DFT results

Compound & Symmetry & System & lab value & Functional & Surface energy [J/m2] \\
\hline
CaPdTeO6 (10-12) surface & No. 163 & terminated by 2 O, with 2 O and PdTe beneath & - & DFT (r2SCAN) & 1.19 \\
Ni19Ge12 (100) surface & No. 5 & Ni6Ge3-terminated, with Ge beneath & - & DFT (r2SCAN) & 1.51 \\
YMoN3 (010) surface & No. 15 & terminated by 2 N, with Y beneath & - & DFT (r2SCAN) & 1.14 \\
tetragonal spinel lithium zinc niobate (001) surface & - & terminated by half a plane of Zn, with O beneath & - & DFT (r2SCAN) & 1.04 \\
KVO2(SO4)·3H2O (001) surface & No. 4 & OH-terminated, with O beneath & - & DFT (r2SCAN) & 0.23 \\
trigonal dititanium carbide (0001) surface & No. 166 & Ti-terminated, with C beneath & - & DFT (r2SCAN) & 1.97 \\
Ag2MgGeS4 & Pmn21 & (110) surface, ending in Mg over S & - & DFT (r2SCAN) & 0.32 \\
shandite-type Ni3Sn2S2 (0001) surface & No. 166 & terminated by half a plane of Sn, with S beneath & - & DFT (r2SCAN) & 0.48 \\
rock-salt NbC & Fm-3m & (111) surface, ending in half a plane of Nb over C & NbC (Fm-3m): mean surface energy 2.35 J/m² & DFT (r2SCAN) & 3.49 \\
CaPtO3 (100) surface & No. 63 & CaPtO3-terminated, with CaPtO3 beneath & - & DFT (r2SCAN) & 2.36 \\
ErZnAsO & P4/nmm & (102) surface, ending in ZnO over As & - & DFT (r2SCAN) & 0.77 \\
Cr2IrB2 (100) surface & No. 58 & Cr-terminated, with IrB2 beneath & - & DFT (r2SCAN) & 2.97 \\
tantalum tetratelluride (TaTe4) & No. 130 & (100)-oriented surface, terminated by 2 Te, with Te beneath & - & r2SCAN+rVV10 & 0.35 \\
Er6CoBr10 (010) surface & No. 2 & Br-terminated, with Br and Er beneath & - & r2SCAN+rVV10 & 0.21 \\
MnCo3Ga2 (110) surface & No. 65 & terminated by half a plane of Co, with Ga, Co and Mn beneath & - & DFT (r2SCAN) & 2.14 \\
Mg2B2O5 & P-1 & (10-1) surface, ending in O over Mg & - & DFT (r2SCAN) & 0.84 \\
triclinic zinc molybdate (010) surface & - & O-terminated, with 2 O and Mo beneath & - & DFT (r2SCAN) & 0.53 \\
mullite-type Bi2Al4O9 (010) surface & - & terminated by Bi (out of BiAl), with 2 O, Al (out of BiAl), O, O, Al2O, O, O, BiAl, 2 O, 2 O, BiAl and O beneath & - & DFT (r2SCAN) & 0.86 \\
PuWC2 & Pnma & (100) surface, ending in C over C and PuW & - & DFT (r2SCAN) & 2.62 \\
BaZnAsF (101) surface & No. 129 & As-terminated, with ZnF beneath & - & DFT (r2SCAN) & 0.59 \\
Nb2Pt3 (011) surface & No. 71 & terminated by half a plane of Pt, with Pt and Nb beneath & - & DFT (r2SCAN) & 2.68 \\
LaIn2 (101) surface & No. 74 & terminated by 2 In, with La beneath & - & DFT (r2SCAN) & 0.98 \\
C8H8Cu2N8 (10-2) surface & No. 14 & terminated by N (out of CNH), with CH (out of CNH) and H beneath & - & r2SCAN+rVV10 & 0.33 \\
Ca4HfN4 (01-1) surface & No. 2 & Ca-terminated, with N beneath & - & DFT (r2SCAN) & 1.07 \\
V2Al5Ge5 & Cmcm & (010) surface, ending in Al over Ge and 2 Al & - & DFT (r2SCAN) & 1.14 \\
BaHfTe3 (001) surface & No. 62 & Te-terminated, with Ba beneath & - & r2SCAN+rVV10 & 0.54 \\
SrZnCr2O8 (11-212) surface & No. 148 & terminated by 2 O (out of SrZnCr2O8), with SrZnCr2O6 (out of SrZnCr2O8) and SrZnCr2O8 beneath & - & DFT (r2SCAN) & 0.38 \\
Rb2C6O4Br2·2H2O (11-1) surface & No. 14 & terminated by Br (out of BrH), with half a plane of Rb2O2, H (out of BrH) and OH beneath & - & r2SCAN+rVV10 & 0.31 \\
Fe3Co4Ge2 & P-3m1 & (10-10) surface, ending in FeCoGe over FeCo2 & - & DFT (r2SCAN) & 2.15 \\
CaRh2B2 (010) surface & No. 70 & B-terminated, with CaRh2 beneath & - & DFT (r2SCAN) & 1.84 \\
NiPt2Ag & R-3m & (10-11) surface, ending in half a plane of Ni over Pt & - & DFT (r2SCAN) & 1.76 \\
HgF2 & Fm-3m & (331) surface, ending in F over Hg & - & DFT (r2SCAN) & 0.47 \\